TaN(100) (cubic, clean, distorted), Si atom (bonded to 3 Cl, and to N of the surface) of intact adsorbed Si2Cl6, adsorbed at an areal density of 0.65/nm² / r2SCAN+rVV10 (remark: the thin slab distorts; the surface is metastable, as it has a lower form; partly dissociated, with a bond stretched by over 18%) / minimum bond distance r$_{min}$(Si–Cl): 2.50 Å / maximum Si–Cl bond length: 2.52 Å / r(Si_ads–N_surf): 1.78 Å / height relative to the topmost heavy atom of the surface before adsorption: 2.1 Å